Calculated properties

Task: estimate the DD-PBE0 on HSE06 geometries result for a defect pair of a F-on-C substitution and a vanadium-on-Si substitution in 4H-SiC [P6_3mc] (4H polytype, charge +2, spin 1, on the hexagonal site of C and the quasi-cubic site of Si, about C1 symmetry, nucleus: Si with 4 C at 1.85 to 1.91 Å, 3.1 Å from the atom with the most spin, mean of 2 alike) (remark: the isotropic part lacks core polarization).
Answer: isotropic ²⁹Si hyperfine coupling a -14.0 MHz and axial ²⁹Si hyperfine coupling b (A∥ = a + 2b) -0.89 MHz